crystal, space group, case, functional, remark, result
monoclinic Ba2InSn3, "Cm, #8", -, HSEsol, -, electronic density of states near the Fermi level (within about 0.2 eV) 0.424 states/eV per atom
tetragonal ZrAlN2, "I41/amd, #141", -, HSE06, -, electronic density of states near the Fermi level (within about 0.2 eV) 0.190 states/eV per atom
Sn3Pb3Si2, P3m1, -, SCAN+rVV10, -, electronic density of states near the Fermi level (within about 0.2 eV) 0.205 states/eV per atom
tetragonal YRu2GeSi, "I4mm, #107", biaxially strained by +2% in the (001) plane, PBEsol, "doubtful: the average over energy may be far from the value at the Fermi level itself, and can even change the other way", electronic density of states near the Fermi level (within about 0.2 eV) 0.480 states/eV per atom
RuCuAl2, R3m, -, OFR2, -, electronic density of states near the Fermi level (within about 0.2 eV) 0.522 states/eV per atom
Zr3In2Si, P4/mmm, -, HSE06, -, electronic density of states near the Fermi level (within about 0.2 eV) 0.464 states/eV per atom
trigonal Pt3Hg2, "P-3m1, #164", -, r2SCAN, -, electronic density of states near the Fermi level (within about 0.2 eV) 0.618 states/eV per atom
Mg2Sc2Cu4B, I4/mmm, -, HSE06, -, electronic density of states near the Fermi level (within about 0.2 eV) 0.414 states/eV per atom
tetragonal Ge3Te, "P4/mmm, #123", -, r²SCAN+rVV10, doubtful, electronic density of states near the Fermi level (within about 0.2 eV) 0.441 states/eV per atom; mean magnitude of the group velocity on the Fermi surface 8.394 10⁵ m/s
cubic Ti3Rh, "Fm-3m, #225", -, r2SCAN, "not the ground state; doubtful: the cells may be in different spin or electronic states, so their differences needn't come from the stated change", electronic density of states near the Fermi level (within about 0.2 eV) 0.639 states/eV per atom; mean magnitude of the group velocity on the Fermi surface 2.294 10⁵ m/s
orthorhombic Ta2SiGe, "Cmmm, #65", -, OFR2, -, electronic density of states near the Fermi level (within about 0.2 eV) 0.421 states/eV per atom; mean magnitude of the group velocity on the Fermi surface 7.329 10⁵ m/s
trigonal As5P3, "P3m1, #156", uniaxial [11-20] strain of +1%, N12, -, electronic density of states near the Fermi level (within about 0.2 eV) 0.129 states/eV per atom
tetragonal HfTaCd, "P4/nmm, #129", constrained to the HfTaAg lattice, LAK, -, electronic density of states near the Fermi level (within about 0.2 eV) 0.587 states/eV per atom
tetragonal CaAu2In, "P4/mmm, #123", -, MS2, -, electronic density of states near the Fermi level (within about 0.2 eV) 0.362 states/eV per atom; mean magnitude of the group velocity on the Fermi surface 9.156 10⁵ m/s
LaMg2Ag4, I4/mmm, -, HSE06, doubtful, electronic density of states near the Fermi level (within about 0.2 eV) 0.474 states/eV per atom
cubic NiIn2, "Fm-3m, #225", "+2% equibiaxial strain in (001), other strain components zero", LDA (VWN), -, electronic density of states near the Fermi level (within about 0.2 eV) 0.465 states/eV per atom; mean magnitude of the group velocity on the Fermi surface 9.285 10⁵ m/s